Simulation summary

one cesium atom on an unsupported, defect-free monolayer of 1T-HfSe2 (at its landing site) was studied in r²SCAN+rVV10 (remark: the spin state depends on the k-mesh), where its local magnetic moment on the Cs atom from Hirshfeld partitioning equals 0.00 μ_B and its net spin moment equals 1 μ_B. one Mo atom on free-standing monolayer 1H-MoS2 with one S vacancy in the upper face, at 4% biaxial tension was studied in HSE06+rVV10 on r²SCAN+rVV10 geometries (remark: the same calculation in r2SCAN+rVV10 missed its lab check; the top is a crossing of two electronic states; a lower path may be missing), where its energy at the penetration transition state, referenced to the free atom equals -2.81 eV and its E_TS for penetration vs. adatom on the pristine sheet equals -0.91 eV.